Computed values

HSE gives the manganese interstitial in Si (0 charge state, S = 3/2, near-C3v symmetry) a total spin population on the Mn atoms of 3.58 electrons and a total spin population on the Si atoms of -0.58 electrons.